DFT results

According to r2SCAN, a neutral Al vacancy in Ni3Cu2Al [P-3] (36-atom cell) has a density of states within about 0.4 eV of the Fermi energy of 0.754 states/eV per atom, a spin polarization near the Fermi level of -41.97 %, a total magnetic moment per cell of 5.25 Bohr magnetons and a maximum atom-resolved spin moment of 0.440 Bohr magnetons.

According to HISS, the neutral Sn vacancy (VSn) in LaPtSn [P31m, #157] (27-atom cell) has a density of states within about 0.4 eV of the Fermi energy of 0.344 states/eV per atom.

At the PBEsol level, an In atom occupying a Ni lattice site (InNi) in cubic perovskite potassium trifluoronickelate (1 in 6) (remark: doubtful: the moment doesn't fit the electron count, so bands are partly filled on this k-mesh) shows a total magnetic moment per cell of 1.25 Bohr magnetons and a maximum atom-resolved spin moment of 1.486 Bohr magnetons.

At the LDA level, cubic CaSiO3 perovskite [Pm-3m] shows a modulus of rigidity (Hill average) of 174.6 GPa, a modulus of elasticity (Hill average) of 424.9 GPa, an elastic tensor component C11 of 412.3 GPa, an elastic tensor component C12 of 169.3 GPa, an elastic tensor component C44 of 222.6 GPa and a polycrystalline Poisson's ratio ν (Hill average) of 0.217.

According to r2SCAN, the Ti4FePd3 (110) surface [P4/mmm, #123] (6.0 Å film) has a mean nearest-neighbour distance of 2.596 Å, a film thickness measured between the outermost atomic centers of 4.422 Å and a shortest interatomic distance of 2.396 Å.

According to HISS, BaMg2O3 [Immm, #71] has a calculated VBM–CBM gap of 5.4 eV.

At the PET-OMat-S (machine-learned potential) level, Mg2STe [I-42d] shows an elastic tensor component C44 of 22.95 GPa, a polycrystalline Poisson's ratio ν (Hill average) of 0.341, a longitudinal sound velocity vl (polycrystalline) of 4.640 km s⁻¹, a S-wave velocity of the polycrystalline material of 2.280 km s⁻¹ and a Debye temperature from elastic wave velocities of 250.5 K.

At the WC level, the neutral Cu vacancy (VCu) (8-fold site) in ZrCu5 [P6/mmm, #191] (36-atom cell, Cu-rich) (remark: doubtful: it includes the strain energy of another functional's geometry) shows a defect formation enthalpy ΔHf of 1.2 eV.

At the r2SCAN level, HgZn2S2Se [R3m, #160] shows a calculated widest gap in the density of states around EF of 0.498 eV and a calculated gap between the highest occupied and lowest unoccupied levels of 0.498 eV.

At the r2SCAN+D3(BJ)-ATM level, Ti3Sn12S15P2Se13 [Cm, #8] (close pair) (remark: doubtful: it includes the strain energy of another functional's geometry) shows a defect–defect interaction energy (negative if attractive) of -0.307 eV.

At the r2SCAN level, the ordered Zr0.5Ti0.5C (11-20) surface [R-3m, #166] (9.5 Å film) shows a surface energy σ of 3.4 J/m2.

At the PBEsol level, Pb4GeSe5 [I4] shows a mh* (harmonic average over directions) of 0.311 mₑ, a modulus of rigidity (Hill average) of 24.55 GPa, a modulus of elasticity (Hill average) of 63.28 GPa, an elastic tensor component C11 of 121.7 GPa and an elastic tensor component C12 of 25.95 GPa.

At the LDA level, MnBeTe2 [Cm] (remark: not the ground state; doubtful: it includes the strain energy of another functional's geometry) shows an excess enthalpy over a mechanical mixture of F-43m BeTe and F-43m MnTe of 8.160 meV atom⁻¹.

According to r2SCAN, ordered Cd0.5Hg0.5S0.5Se0.5 [P3m1, #156] has a formation enthalpy of -0.5 eV per atom.

At the r2SCAN level, the (010) surface of PuNiC2 [Amm2] (4.5 Å film) (remark: doubtful: it includes the strain energy of another functional's geometry) shows a surface energy σ of 2.0 J/m2.

At the LDA level, the GaAl3BAs5 (010) surface [Imm2, #44] (7.7 Å film) shows an ionization energy of 5.0 eV.

According to PBEsol, SrAu2AgZn2 [P-3m1, #164] has a min. optical phonon freq. at Γ (imag. as negative) of 55.81 1/cm.

At the r2SCAN level, the IrNi2Sb6 (11-20) surface [P-31m, #162] (13.3 Å film) shows an E_vac − EF of 4.8 eV.

According to MACE-MPA-0 (machine-learned potential), the (110) surface of ZrTiPd [I4mm] (11.2 Å film) has a surface energy σ of 1.6 J/m2.

According to PET-OMat-S+D3(BJ) (machine-learned potential), Sn substituting for As (site 6 of 6) in InGa3Al2As6 [P1] (1 in 12) has a substitutional energy of 1.9 eV.

At the HSEsol level, the Be2ZnSe3 (010) surface [Cc, #9] (5.6 Å film) shows an electron affinity χ of 3.6 eV.

According to r2SCAN-L, LaCu3Ga4 [P4/mmm, #123] has a density of states within about 0.4 eV of the Fermi energy of 0.451 states/eV per atom.

According to PBEsol, the PtPd6Ag2 (100) surface [C2/m, #12] (12.4 Å film) has an E_vac − EF of 4.8 eV.

At the SevenNet-l3i5 (machine-learned potential) level, VFePtPd [I-4m2, #119] shows a formation enthalpy of -0.2 eV per atom.